Relaxed structures from a DFT study of interstitial Au in InAlP2 (P-4m2)

They can include metastable forms and reference structures, such as a clean host or a free molecule. Learned potentials proposed many of the starting structures, and made any amorphous part.

A periodic cell (Al12AuIn12P24, charge +3), relaxed in r2SCAN with forces of up to 0.12 eV/Å left:
49
Lattice="-4.0164 -8.0328 -5.6938 4.0164 -8.0328 5.6938 -8.0328 4.0164 5.6938" pbc="T T T"
Al -2.022 -10.041 -2.832
Al -6.079 -6.036 -2.814
Al -2.012 -6.028 -2.761
P -2.047 -12.063 -1.571
P -5.992 -4.014 -1.561
P -2.014 -8.053 -1.534
P -6.016 -8.035 -1.547
P -2.003 -4.009 -1.533
In -0.094 -11.955 -0.026
In -4.023 -8.024 -0.001
In -0.014 -8.024 -0.002
In -7.963 -4.112 -0.041
In -4.004 -4.006 0.006
In -0.004 -4.037 0.002
In -0.086 -0.094 -0.019
P -3.999 -10.038 1.545
P -0.01 -14.057 1.586
P -0.003 -10.024 1.582
P -8.036 -6.05 1.589
P -3.995 -6.024 1.564
P -0.001 -6.027 1.556
P -8.002 -2.008 1.631
P -3.987 -2.003 1.562
P 0.003 -2.031 1.571
Al -6.019 -10.042 2.754
Al 1.997 -6.03 2.837
Al -5.998 -5.935 2.797
Al 1.996 -10.053 2.869
Al -2.021 -10.036 2.851
Al -1.995 -6.011 2.854
Al -5.936 -2.001 2.882
Al -2.001 -2.012 2.868
P -6.045 -12.086 4.1
P -6.049 -8.004 4.109
P -1.982 -8.03 4.129
P 1.983 -8.031 4.119
P -2.011 -4.016 4.146
P -6.033 -4.006 4.167
P -6.028 0.001 4.165
In -3.948 -7.924 5.646
Au -5.971 -10.046 5.679
In 0.002 -8.042 5.692
In -4.006 -4.006 5.675
In -0.021 -4.016 5.688
In -4.003 -0.008 5.669
P -0.002 -6.021 7.242
P -4.034 -2.003 7.248
P -4.03 -5.999 7.276
Al -1.999 -6.109 8.489

A periodic cell (Al12AuIn12P24, charge +1), relaxed in r2SCAN with forces of up to 0.15 eV/Å left:
49
Lattice="-4.0164 -8.0328 -5.6938 4.0164 -8.0328 5.6938 -8.0328 4.0164 5.6938" pbc="T T T"
Al -2.022 -10.035 -2.832
Al -6.124 -6.036 -2.804
Al -2.015 -6.022 -2.776
P -2.054 -12.052 -1.557
P -6.016 -4.013 -1.555
P -6.037 -8.043 -1.538
P -2.018 -8.04 -1.533
P -2.022 -4.008 -1.525
In -0.099 -11.984 0.015
In -4.028 -8.027 0.004
In -0.015 -8.023 0.016
In -7.977 -4.07 0.022
In -4.026 -4.035 0.02
In -0.014 -4.032 0.017
In -0.094 -0.067 0.012
P -4.002 -2.013 1.547
P -0.068 -14.057 1.614
P -4.027 -10.034 1.552
P -0.022 -10.019 1.578
P -8.044 -6.045 1.582
P -4.024 -6.035 1.569
P -0.015 -6.027 1.565
P -7.986 -1.994 1.614
P -0.006 -2.032 1.574
Al -6.04 -10.042 2.812
Al -6.027 -5.98 2.848
Al 1.99 -6.023 2.847
Al -2.037 -10.035 2.853
Al 1.978 -10.047 2.867
Al -2.015 -6.017 2.857
Al -5.948 -2.011 2.895
Al -2.014 -2.015 2.86
P -6.044 -12.07 4.123
P -6.044 -8.016 4.131
P -2.006 -8.03 4.137
P 1.966 -8.028 4.135
P -6.034 -4.01 4.171
P -2.024 -4.017 4.152
P -6.035 -0.01 4.174
In -3.963 -7.959 5.709
In -0.02 -8.036 5.705
In -4.018 -4.008 5.704
In -0.029 -4.007 5.706
In -4.021 -0.006 5.71
Au -6.05 -10.05 5.808
P -0.046 -6.023 7.243
P -4.048 -5.994 7.279
P -4.041 -2.008 7.251
Al -2.032 -6.075 8.544

A periodic cell (Al12AuIn12P24, charge +2, atomic moments summing to 0.6 μB), relaxed in r2SCAN with forces of up to 0.11 eV/Å left:
49
Lattice="-4.0164 -8.0328 -5.6938 4.0164 -8.0328 5.6938 -8.0328 4.0164 5.6938" pbc="T T T"
Al -2.024 -10.038 -2.835
Al -6.079 -6.036 -2.817
Al -2.017 -6.028 -2.77
P -2.041 -12.057 -1.571
P -5.992 -4.013 -1.566
P -2.01 -8.05 -1.537
P -6.018 -8.038 -1.55
P -2.001 -4.008 -1.538
In -0.091 -11.969 -0.008
In -4.019 -8.026 0.004
In -0.009 -8.022 0.005
In -7.962 -4.103 -0.034
In -4.001 -4.013 0.009
In 0 -4.033 0.007
In -0.083 -0.082 -0.006
P -4.006 -10.039 1.542
P -0.022 -14.058 1.584
P -0.008 -10.021 1.57
P -8.037 -6.043 1.582
P -4 -6.023 1.556
P -0.005 -6.026 1.553
P -7.994 -2.006 1.633
P -3.987 -2.006 1.552
P 0.002 -2.031 1.564
Al -6.023 -10.042 2.769
Al -2.021 -10.036 2.845
Al -1.999 -6.013 2.849
Al 1.994 -6.027 2.838
Al -6 -5.947 2.807
Al 1.989 -10.052 2.863
Al -5.931 -2.006 2.887
Al -2.001 -2.014 2.861
P -6.046 -12.086 4.095
P -6.049 -8.001 4.102
P -1.982 -8.032 4.126
P 1.985 -8.031 4.119
P -2.012 -4.018 4.144
P -6.028 -4.009 4.163
P -6.024 -0.002 4.159
Au -5.964 -10.043 5.686
In 0.005 -8.039 5.696
In -3.947 -7.933 5.656
In -4.006 -4.007 5.682
In -0.017 -4.014 5.692
In -4.003 -0.005 5.678
P -0.006 -6.023 7.236
P -4.034 -2.003 7.246
P -4.032 -6.003 7.273
Al -1.999 -6.099 8.5

A periodic cell (Al12AuIn12P24, charge +1), relaxed in r2SCAN:
49
Lattice="-4.0164 -8.0328 -5.6938 4.0164 -8.0328 5.6938 -8.0328 4.0164 5.6938" pbc="T T T"
Al -2.016 -10.059 -2.75
Al -6.041 -6.023 -2.831
Al -2.027 -6.044 -2.821
P -5.987 -4.012 -1.557
P -2.027 -4.027 -1.554
P -2.019 -12.077 -1.517
P -6.016 -8.021 -1.534
P -2.011 -8.034 -1.52
In -4.026 -12.043 0.029
In -0.007 -12.036 0.022
In -7.98 -8.074 0.041
In -4.013 -8.032 0.03
In 0.001 -8.044 0.024
In -0.061 -4.074 0.018
In -4.002 -4.014 0.026
In -7.905 -3.916 0.031
Au -10.017 -5.756 0.244
P -0.013 -14.038 1.582
P -4.013 -10.034 1.577
P -0.009 -10.04 1.569
P -7.954 -6.039 1.65
P -3.992 -6.017 1.568
P -0.006 -6.043 1.578
P -8.042 -1.976 1.604
P -4.044 -2.002 1.567
P -0.075 -2.033 1.621
Al 1.997 -10.057 2.853
Al -6.013 -9.964 2.854
Al -2.006 -10.025 2.865
Al -5.926 -5.999 2.93
Al -2.003 -6.024 2.877
Al 1.993 -6.028 2.865
Al -6.027 -2.018 2.876
Al -2.095 -2.004 2.915
P -6.025 -12.014 4.108
P 1.957 -8.048 4.129
P -6.018 -8.009 4.187
P -2.022 -8.03 4.163
P -6.013 -3.997 4.188
P -2.014 -4.019 4.17
P -6.026 0.004 4.162
In -4.007 -8.02 5.727
In -0.024 -8.03 5.714
In 3.896 -7.946 5.699
In -4.005 -4.012 5.734
P -4.029 -6.019 7.269
P 0 -6.025 7.258
P -4.019 -2.018 7.295
Al -2.011 -6.019 8.522

A periodic cell (Al12AuIn12P24, charge +1), relaxed in r2SCAN:
49
Lattice="-4.0164 -8.0328 -5.6938 4.0164 -8.0328 5.6938 -8.0328 4.0164 5.6938" pbc="T T T"
Al -6.078 -6.089 -2.835
Al -2.002 -5.96 -2.728
P -2.033 -12.007 -1.583
P -5.93 -4.029 -1.626
P -6.015 -8.063 -1.544
P -2.002 -8.004 -1.538
P -1.988 -3.946 -1.528
In -0.045 -11.993 -0.026
In -8.013 -8.057 0.01
In -4.006 -8.036 0.007
In -7.806 -4.157 -0.032
In -3.981 -4.024 0.018
P -4.019 -10.046 1.542
P -0.012 -10.015 1.537
P -0.015 -6.012 1.543
P -3.995 -2.013 1.549
P -0.056 -13.991 1.573
P -8.007 -6.062 1.576
P -4.013 -6.03 1.55
P -0.007 -2.024 1.562
P -7.951 -1.948 1.609
Al -6.027 -10.048 2.816
Al -2.016 -10.023 2.819
Al 1.987 -10.021 2.818
Al -10.039 -5.97 2.835
Al -2.011 -6.026 2.846
Al -5.997 -6.054 2.863
Al -5.94 -2.066 2.9
Al -2.006 -2.035 2.861
P -6.023 -12.089 4.067
P -2.026 -8.037 4.126
P 1.907 -7.995 4.077
P -2.014 -4.033 4.147
P -6.027 -8.058 4.153
P -6.006 -4.058 4.162
P -6.002 -0.042 4.154
In 3.81 -8.165 5.633
In -3.997 -7.991 5.698
In -0.049 -8.04 5.699
In -8.021 -3.996 5.693
In -4 -4.02 5.713
In -0.004 -4.015 5.688
In -8.007 -0.006 5.696
Au -6.003 -10.759 6.174
P -0.017 -6.032 7.236
P -4.019 -6.012 7.268
P -4.028 -2.011 7.25
Al -2.008 -6.105 8.537
Al -6.042 -1.955 8.513

A periodic cell (Al12AuIn12P24, atomic moments summing to 0.5 μB), relaxed in r2SCAN with forces of up to 0.11 eV/Å left:
49
Lattice="-4.0164 -8.0328 -5.6938 4.0164 -8.0328 5.6938 -8.0328 4.0164 5.6938" pbc="T T T"
Al -6.032 -6.067 -2.916
Al -2.08 -10.044 -2.772
Al -2.096 -5.993 -2.772
P -5.765 -4.016 -1.765
P -2.056 -12.067 -1.52
P -6.051 -7.997 -1.531
P -2.049 -8.016 -1.525
P -2.092 -3.988 -1.477
In -0.028 -12.061 0
In -4.045 -8.017 0.017
In -8.074 -7.927 -0.018
In -0.047 -4.002 0.028
In -0.026 -0.039 0.045
In -4.051 -3.997 0.17
In -7.182 -3.97 0.854
P -0.007 -14.083 1.522
P -4.075 -10.04 1.538
P -0.003 -10.015 1.494
P -4.044 -6.061 1.621
P -0.042 -6.017 1.565
P -0.044 -2.014 1.604
P -4.041 -1.936 1.623
P -8.076 -6.125 1.734
P -8.085 -1.834 1.745
Al -6.154 -10.019 2.749
Al 1.962 -10.054 2.848
Al -2.006 -10.003 2.759
Al 1.971 -6.015 2.844
Al -6.039 -6.078 2.945
Al -2.03 -6.039 2.881
Al -2.039 -1.988 2.903
Al -6.036 -1.906 2.946
P -6.361 -12.059 3.899
Au -4.077 -12.189 4.092
P -2.028 -8.066 4.136
P 2.001 -8.037 4.128
P -6.044 -3.988 4.135
P -6.061 -8.109 4.151
P -2.056 -4.02 4.156
P -6.071 0.098 4.186
In -4.054 -8.104 5.647
In -0.006 -8.048 5.66
In -8.04 -3.982 5.679
In -4.066 -4.009 5.711
In -0.047 -4.03 5.699
P -4.134 -6.08 7.153
P -0.062 -6.05 7.229
P -4.122 -1.942 7.158
Al -2.151 -6.054 8.437

A periodic cell (Al12AuIn12P24, atomic moments summing to 0.4 μB), relaxed in r2SCAN:
49
Lattice="-4.0164 -8.0328 -5.6938 4.0164 -8.0328 5.6938 -8.0328 4.0164 5.6938" pbc="T T T"
Al -2.169 -6.084 -2.908
Al -2.025 -10.038 -2.809
Al -6.091 -6.031 -2.846
P -2.096 -8.047 -1.55
P -6.048 -4.024 -1.575
P -2.158 -3.954 -1.573
P -2.039 -12.043 -1.548
P -6.074 -8.016 -1.512
In -8.071 -4.138 -0.065
In -0.036 -11.959 0.001
In -4.059 -8.077 0.023
In -4.089 -4.056 0.038
In -8.029 -8.071 0.087
In -0.036 -3.858 0.276
P -8.073 -2.101 1.411
P -0.114 -14.007 1.5
P -0.052 -9.927 1.493
P -3.996 -2.016 1.533
P -4.051 -10.067 1.574
P -4.037 -6.059 1.566
P -8.058 -6.047 1.591
P -0.027 -5.986 1.649
P -0.036 -1.838 1.646
Al -2.024 -10.033 2.834
Al 1.924 -10.009 2.817
Al -5.955 -2.111 2.814
Al -6.056 -10.074 2.86
Al -6.034 -6.083 2.86
Al -2.047 -6.026 2.887
Al 1.992 -6.023 2.887
Al -2.057 -1.984 2.908
Au -8.069 -1.309 3.815
P -6.079 -12.08 4.126
P -6.073 -8.074 4.139
P -2.039 -8.042 4.147
P 1.962 -8.031 4.14
P -5.988 -4.098 4.137
P -2.038 -4.01 4.161
P -5.956 0.039 4.173
In -8.056 -3.838 5.606
In -4.057 -8.07 5.669
In -0.034 -8.033 5.691
In 3.969 -7.972 5.657
In -4.028 -4.078 5.73
In -0.021 -4.026 5.702
P -0.053 -6.034 7.241
P -4.067 -6.089 7.263
P -4.048 -2.063 7.274
Al -2.051 -6.041 8.536

A periodic cell (Al12AuIn12P24, charge -1), relaxed in r2SCAN:
49
Lattice="-4.0164 -8.0328 -5.6938 4.0164 -8.0328 5.6938 -8.0328 4.0164 5.6938" pbc="T T T"
Al -6.143 -6.032 -2.97
Al -1.996 -9.981 -2.792
P -1.711 -4.008 -1.933
P -2.023 -12.036 -1.562
Au -4.009 -4.047 -1.562
P -2.007 -7.951 -1.546
P -6.071 -7.915 -1.531
In -0.027 -12.046 -0.007
In -4.051 -7.882 -0.046
In -8.009 -4.046 0.012
In -0.193 -3.962 0.204
In -3.002 -3.931 0.909
P -4.086 -9.944 1.433
P -0.055 -14.077 1.493
P -0.048 -10.009 1.492
P -8.003 -2.03 1.483
P 0.034 -6.058 1.62
P -8.045 -6.009 1.592
P 0.041 -1.882 1.625
P -4.066 -6.081 1.693
P -4.086 -1.809 1.733
Al -2.111 -9.998 2.731
Al -10.035 -2.038 2.701
Al -6.017 -10.007 2.82
Al -6.065 -6.014 2.904
Al -2.001 -6.045 2.885
Al -6.102 -1.917 2.921
Al -1.998 -1.877 2.888
P -2.28 -12.037 3.89
P -5.993 -12.034 4.1
P -2.017 -8.076 4.114
P 2.019 -8.076 4.113
P -6.036 -3.97 4.143
P -1.988 -3.956 4.098
P -6.049 -8.033 4.166
P -6.162 0.066 4.249
In -0.016 -8.101 5.629
In -3.981 -3.944 5.638
In -4.007 -8.026 5.673
In -8.028 -3.957 5.686
In -0.024 -3.988 5.688
In -4.078 0.042 5.691
P -0.097 -6.062 7.132
P -3.976 -5.96 7.142
P -4.016 -1.977 7.241
Al -6 -5.978 8.38
Al -2.034 -6.033 8.53
Al -5.999 -2.023 8.561
In -3.987 -4.027 11.321

A periodic cell (Al12AuIn12P24, charge +3), relaxed in r2SCAN with forces of up to 0.11 eV/Å left:
49
Lattice="-4.0164 -8.0328 -5.6938 4.0164 -8.0328 5.6938 -8.0328 4.0164 5.6938" pbc="T T T"
Al -2.022 -9.959 -2.848
Al -6.05 -6.112 -2.827
Al -2.007 -5.954 -2.717
P -2.041 -11.977 -1.58
P -6.012 -8.086 -1.555
P -5.935 -4.051 -1.639
P -2.014 -7.982 -1.538
P -2.01 -3.923 -1.546
In -0.048 -11.966 -0.035
In -4.019 -8.047 0.016
In -0.001 -7.997 -0.001
In -3.983 -4.042 0.029
In -0.275 -0.123 -0.01
In -7.696 -4.176 0.067
P -0.025 -14.001 1.512
P -4.006 -10.055 1.546
P -0.012 -10.005 1.534
P -0.005 -6.002 1.544
P -4.013 -2.029 1.54
P -8.008 -6.079 1.611
P -4.009 -6.044 1.551
P -0.024 -2.029 1.567
P -8.006 -1.902 1.629
Al -6.011 -10.011 2.797
Al -2.009 -10.031 2.819
Al -2 -6.026 2.841
Al -5.978 -6.064 2.876
Al -5.935 -2.106 2.911
Al -2.025 -2.058 2.868
P -6.126 -12.065 4.038
P -2.026 -8.046 4.116
P 1.889 -7.965 4.056
P -2.016 -4.049 4.148
P -6.012 -0.065 4.145
P -6.022 -8.055 4.165
P -6.012 -4.078 4.174
In -0.053 -8.051 5.704
In -3.983 -7.964 5.696
In -4.001 -4.008 5.706
In -0.01 -4.014 5.69
In -8.025 0.002 5.686
In -3.998 -0.022 5.69
Au -5.95 -10.836 6.104
P 0.016 -6.04 7.225
P -3.997 -5.992 7.291
P -4.015 -2.002 7.255
Al -1.968 -6.14 8.529
Al -6.047 -5.98 8.5
Al -6.03 -1.907 8.505

A periodic cell (Al12AuIn12P24, charge +1), relaxed in r2SCAN with forces of up to 0.11 eV/Å left:
49
Lattice="-4.0164 -8.0328 -5.6938 4.0164 -8.0328 5.6938 -8.0328 4.0164 5.6938" pbc="T T T"
Al -6.16 -6.039 -2.966
Al -1.997 -10.007 -2.804
Au -4.042 -4.564 -2.068
P -6.048 -7.943 -1.554
P -1.775 -3.954 -1.567
P -2.021 -12.021 -1.547
P -1.988 -7.994 -1.536
In -4.037 -11.979 -0.018
In -8.022 -7.995 0.023
In -4.029 -7.92 -0.046
In -8.052 -4.01 0.086
In 0.113 -4.011 0.162
In -3.811 -3.887 0.413
P -0.015 -14.071 1.485
P -4.067 -9.942 1.471
P -7.997 -1.961 1.536
P -0.007 -10.032 1.556
P -8.031 -6.006 1.597
P -4.01 -6.026 1.641
P 0.007 -6.04 1.613
P 0.009 -1.958 1.608
P -4.021 -1.81 1.658
Al -6.018 -9.99 2.835
Al -2.083 -9.977 2.761
Al -9.965 -2.023 2.824
Al -6.037 -5.981 2.897
Al -1.995 -6.005 2.903
Al -6.058 -1.945 2.913
Al -1.989 -1.926 2.907
P -2.286 -12.015 3.959
P -5.984 -12.007 4.13
P -6.013 -8 4.145
P -2.029 -8.033 4.121
P 2.025 -8.01 4.138
P -2.02 -3.963 4.123
P -6.021 -3.965 4.159
P -6.026 0.067 4.182
In -0.016 -7.99 5.617
In -7.998 3.956 5.64
In -8.029 -8.009 5.659
In -4.01 -7.985 5.689
In -8.017 -3.995 5.713
In -4.003 -3.96 5.697
P -0.095 -6 7.144
P -4.01 -5.974 7.22
P -4.016 -1.971 7.257
Al -5.994 -5.968 8.513
Al -2.026 -5.983 8.535
Al -6.003 -1.98 8.563

A periodic cell (Al12AuIn12P24, atomic moments summing to 0.5 μB), relaxed in r2SCAN with forces of up to 0.20 eV/Å left:
49
Lattice="-4.0164 -8.0328 -5.6938 4.0164 -8.0328 5.6938 -8.0328 4.0164 5.6938" pbc="T T T"
Al -2.002 -10.054 -2.834
Al -6.149 -6.051 -2.776
P -2.037 -12.072 -1.553
P -2.014 -8.037 -1.572
P -1.997 -4.041 -1.581
P -6.038 -8.066 -1.516
P -6.023 -4.015 -1.545
In -0.05 -12.033 0.002
In -4.008 -8.043 0
In -7.991 -4.052 0.03
In -3.992 -4.029 -0.026
In -0.048 -0.051 0.011
In -8.015 -8.058 0.066
P -0.018 -10.036 1.547
P -3.99 -6.024 1.532
P -0.001 -6.042 1.545
P -3.948 -2.033 1.542
P -0.137 -14.071 1.625
P -4.032 -10.047 1.567
P -8.025 -6.031 1.583
P -7.893 -2.013 1.642
P 0.021 -2.046 1.558
Al -2.022 -10.054 2.84
Al 1.985 -10.065 2.842
Al -1.998 -6.031 2.846
Al 1.999 -6.046 2.846
Al -5.994 -5.946 2.811
Al -10.04 -2.023 2.792
Al -6.025 -10.067 2.898
Al -5.884 -2.031 2.913
Al -1.974 -2.03 2.861
P -6.024 -12.171 4.104
P 1.995 -8.055 4.127
P -6.031 -7.955 4.085
P -1.992 -8.048 4.126
P -5.987 -4.024 4.186
P -2.002 -4.035 4.158
P -5.987 -0.041 4.191
Au -6.028 -10.06 5.733
In 0.004 -8.06 5.69
In -3.974 -8.033 5.687
In -8.041 -4.02 5.673
In -3.985 -4.041 5.735
In -0.009 -4.029 5.721
In -8.036 -0.028 5.679
P -0.048 -6.059 7.237
P -4.048 -6.063 7.255
P -4.009 -2.041 7.288
Al -2.04 -6.148 8.516

A periodic cell (Al12AuIn12P24, charge +2, atomic moments summing to 0.5 μB), relaxed in r2SCAN with forces of up to 0.14 eV/Å left:
49
Lattice="-4.0164 -8.0328 -5.6938 4.0164 -8.0328 5.6938 -8.0328 4.0164 5.6938" pbc="T T T"
Al -2.045 -10.02 -2.776
Al -5.966 -6.087 -2.85
Al -2.067 -5.993 -2.758
P -5.857 -3.991 -1.59
P -2.016 -12.035 -1.525
P -6.042 -8.027 -1.515
P -2.027 -8.007 -1.515
P -2.075 -3.977 -1.493
In -0.019 -12.017 0.016
In -8.07 -7.968 -0.016
In -4.028 -8.03 0.026
In -0.014 -7.998 0.027
In -0.051 -4.008 0.06
In -0.079 -0.021 0.132
In -3.966 -4.034 0.201
In -7.829 -3.937 0.457
P 0.005 -10.013 1.549
P 0.016 -14.026 1.555
P -4.037 -10.052 1.564
P -4.035 -6.072 1.63
P -0.025 -6.013 1.589
P -4.04 -1.976 1.632
P -0.026 -2.019 1.622
P -8.048 -6.071 1.662
P -8.056 -1.845 1.681
Al -6.103 -9.96 2.774
Al -1.991 -9.989 2.824
Al 1.973 -10.019 2.884
Al -6.028 -6.033 2.924
Al -2.011 -6.02 2.888
Al 1.989 -5.986 2.862
Al -6.029 -1.972 2.938
Al -2.025 -2.003 2.909
Au -4.129 -12.567 3.609
P -6.377 -12.013 3.964
P 2.02 -8.006 4.149
P -6.052 -8.045 4.17
P -2.017 -8.03 4.162
P -6.059 -4.003 4.158
P -2.049 -4.015 4.166
P -6.089 0.028 4.191
In 0.008 -8.122 5.659
In -4.034 -8.007 5.663
In -4.057 -3.968 5.696
In -0.023 -4.011 5.665
P -0.016 -6.058 7.203
P -4.104 -6 7.21
P -4.088 -1.946 7.201
Al -2.119 -6.132 8.47

A periodic cell (Al12AuIn12P24, charge +2, atomic moments summing to 0.5 μB), relaxed in r2SCAN with forces of up to 0.23 eV/Å left:
49
Lattice="-4.0164 -8.0328 -5.6938 4.0164 -8.0328 5.6938 -8.0328 4.0164 5.6938" pbc="T T T"
Al -6.091 -6.056 -2.813
Al -2.017 -6.019 -2.834
P -2.086 -12.078 -1.573
P -2.091 -8.046 -1.578
P -6.065 -8.059 -1.54
P -2.015 -4.055 -1.506
P -6.045 -4.042 -1.547
In -0.129 -12.355 -0.087
In -0.127 -7.766 -0.098
In -4.075 -8.05 0.007
In -8.05 -4.036 -0.002
In -4.042 -4.018 0.008
In -0.007 -4.003 0.029
In 0.002 -0.053 0.028
P -4.07 -10.059 1.546
P -8.055 -6.044 1.537
P -4.006 -6.039 1.528
P -0.035 -14.12 1.627
P -0.029 -6.005 1.624
P -8.064 -2.044 1.563
P -4.036 -2.032 1.571
P -0.018 -2.028 1.6
P -0.005 -10.062 1.729
Al -6.023 -6.045 2.732
Al -6.076 -10.13 2.812
Al -10.034 -6.047 2.845
Al -6.056 -1.958 2.807
Al -2.137 -10.065 2.898
Al 1.996 -6.075 2.874
Al -2.061 -6.042 2.886
Al -2.04 -2.028 2.874
Al 2.06 -10.062 2.961
P -5.984 -8.074 4.109
P -2.007 -8.055 4.149
P -5.99 -4.013 4.111
P -6.048 -12.071 4.162
P 2.003 -8.041 4.197
P -2.032 -4.036 4.151
P -6.055 -0.018 4.167
Au -6.714 -6.05 5.43
In -3.979 -8.075 5.726
In -0.016 -8.057 5.726
In -0.05 -4.054 5.718
In -3.988 -4.01 5.729
In -4.043 -0.023 5.695
P -4.026 -6.043 7.271
P -0.034 -6.048 7.26
P -4.062 -2.011 7.262
Al -2.02 -6.047 8.568

A periodic cell (Al12AuIn12P24, charge +2, atomic moments summing to 0.5 μB), relaxed in r2SCAN with forces of up to 0.21 eV/Å left:
49
Lattice="-4.0164 -8.0328 -5.6938 4.0164 -8.0328 5.6938 -8.0328 4.0164 5.6938" pbc="T T T"
Al -6.028 -6.031 -2.828
P -6.068 -8.052 -1.57
P -2.083 -8.017 -1.615
P -2.01 -12.043 -1.542
P -6.03 -4.063 -1.497
P -1.995 -3.986 -1.513
In -8.044 -8.022 0.014
In -4.146 -7.96 0.017
In -12.015 -4.016 0.002
In -8.041 -4.014 0.041
In -4.012 -4.003 0.025
Au -1.736 -9.643 0.267
P 0.02 -14.075 1.603
P -4.027 -10.064 1.572
P -8.016 -6.026 1.567
P -4.008 -6.009 1.573
P 0.011 -5.989 1.604
P -8.001 -1.999 1.574
P -3.991 -2.001 1.551
P -0.001 -1.994 1.561
P 0.057 -10.209 1.767
Al -10.031 -6.04 2.798
Al -6.021 -6.029 2.847
Al -5.98 -1.971 2.838
Al -2.002 -2.029 2.849
Al -9.991 -1.907 2.835
Al -6.053 -10.037 2.889
Al -2.019 -6.051 2.872
Al -2.044 -10.067 2.994
P -5.975 -8.022 4.149
P -5.932 -4.006 4.104
P -1.998 -4.031 4.133
P -6 -12.043 4.156
P -1.992 -8.032 4.178
P 2.032 -7.996 4.169
P -6.016 0.008 4.152
In -7.9 -3.722 5.543
In -7.969 -8.115 5.66
In -3.988 -8.022 5.73
In 0.024 -8.037 5.712
In -0.031 -4.077 5.705
In -3.963 -4.003 5.723
In -8.005 0.032 5.703
P -3.958 -6.009 7.257
P 0.02 -6.042 7.262
P -4.001 -1.992 7.251
Al -5.981 -2.01 8.546
Al -5.87 -5.981 8.62
Al -1.97 -6.019 8.566

A periodic cell (Al12AuIn12P24, charge +1), relaxed in r2SCAN with forces of up to 0.15 eV/Å left:
49
Lattice="-4.0164 -8.0328 -5.6938 4.0164 -8.0328 5.6938 -8.0328 4.0164 5.6938" pbc="T T T"
Al -6.019 -6.038 -2.909
Al -2.068 -10.071 -2.849
P -1.987 -12.072 -1.576
P -6.022 -8.077 -1.622
P -1.96 -8.043 -1.605
P -6.035 -4.015 -1.585
P -2 -4.021 -1.588
In -3.906 -8.123 -0.023
In -8.102 -3.968 -0.023
In -3.962 -3.948 -0.017
Au -5.974 -6.167 0.084
P 0.009 -14.06 1.52
P -3.998 -10.08 1.549
P 0.019 -10.057 1.527
P 0.045 -6.038 1.506
P -8.034 -1.992 1.535
P -0.013 -2.013 1.511
P -8.065 -6.024 1.563
P -3.93 -6.027 1.581
P -4.021 -1.987 1.556
Al -6.014 -10.039 2.823
Al -1.978 -10.02 2.814
Al -1.999 -2.085 2.809
Al -10.046 -2.005 2.814
Al -6.034 -2.018 2.825
Al -5.996 -6.029 2.877
Al -1.897 -6.048 2.859
P -6.048 -12.053 4.1
P -6.01 -8.047 4.122
P -1.987 -8.046 4.134
P 2.013 -8.044 4.116
P -6.004 -4.012 4.124
P -1.982 -4.046 4.136
P -6.058 0.003 4.091
In -8.015 -8.038 5.667
In -4.003 -8.029 5.666
In 0.023 -8.037 5.673
In -8.006 -4.04 5.671
In -3.997 -4.038 5.668
In 0.032 -4.037 5.672
In -4.104 -0.082 5.657
In -8.041 -0.008 5.667
P -4.011 -6.032 7.217
P -0.001 -6.034 7.217
P -3.996 -2.039 7.226
Al -6.01 -6.027 8.513
Al -2.007 -6.021 8.5
Al -6.002 -2.026 8.516
In -4.026 -4.014 11.36

A periodic cell (Al12AuIn12P24, charge +1), relaxed in r2SCAN with forces of up to 0.10 eV/Å left:
49
Lattice="-4.0164 -8.0328 -5.6938 4.0164 -8.0328 5.6938 -8.0328 4.0164 5.6938" pbc="T T T"
Al -6.029 -6.002 -2.874
P -2.021 -12.046 -1.605
P -6.045 -8.01 -1.591
P -2.068 -8.033 -1.622
P -6.037 -3.996 -1.582
P -2.017 -4.036 -1.559
In -0.139 -7.898 -0.058
In -0.056 -12.086 -0.026
In -3.998 -12.032 -0.028
In -8.031 -8.001 -0.029
In -4.049 -8.012 -0.037
In -8.03 -3.995 -0.02
In -4.034 -3.989 -0.025
P -0.01 -14.06 1.53
P -4.05 -10.017 1.509
P -8.046 -6.003 1.517
P -4.018 -6.009 1.504
P -0.011 -5.981 1.538
P -8.041 -1.999 1.54
P -4.02 -1.98 1.518
P -0.009 -1.988 1.521
P -0.074 -10.064 1.588
Al -6.033 -10.025 2.82
Al -10.05 -6.029 2.799
Al -6.029 -6.004 2.768
Al -2.03 -6.006 2.808
Al -10.059 -1.993 2.808
Al -2.013 -1.974 2.807
Al -6.025 -1.908 2.795
Al 1.998 -10.053 2.908
Al -2.104 -10.009 2.859
P -6.02 -3.956 4.035
P -6.024 -12.006 4.13
P -6.033 -8.006 4.109
P -2.007 -7.999 4.111
P 2.007 -8.022 4.127
P -1.965 -3.993 4.08
P -6.029 0.048 4.129
In -3.982 -8.048 5.677
In 0.001 -8.011 5.669
In -3.889 -3.893 5.659
In -8.04 0.034 5.673
Au -6.062 -5.646 5.913
P 0.011 -6 7.211
P -4.029 -1.958 7.237
P -3.964 -6.022 7.281
Al -6.036 -2.017 8.517
Al -1.931 -5.974 8.563
In -4.016 -4.007 11.365
